Formula	Theory	Remark	Em of the substitutional Si–Ir vacancy pair along [11̄0] [eV]	Em of the substitutional Si–Ir vacancy pair along [112̄] [eV]
Si diffusion along the fcc Ir Σ3[11̄0](111) STGB	PBEsol	the same calculation in r2SCAN missed its lab check	1.86	1.86